DFT results

compound & symmetry & theory & result \\
\hline
Ru$_2$MnTa & No. 225 & r²SCAN & average QTAIM atomic volume of Ta 13.0 Å³; average QTAIM atomic volume of Mn 10.6 Å³; average QTAIM atomic volume of Ru 17.7 Å³ \\
Cs3AgF5 & P4/mbm & r²SCAN & mean Ag spin magnetic moment including the spin polarization it induces 1 Bohr magnetons \\